With r2SCAN+U fit to orders, mean field, we obtain for RbCrF3 [C2/c] (transition: Curie) a mean-field Curie temperature by the fit to orders of 129 K.

With r2SCAN+U fit to orders, we obtain for Ac2NiMnO6 [R-3] (transition: Curie) a mean-field Curie temperature by the fit to orders of 496 K, a Curie-Weiss temperature by the fit to orders of 461 K, a magnon bandwidth by the fit to orders of 238 meV and a spin-wave stiffness by the fit to orders of 191 meV Å².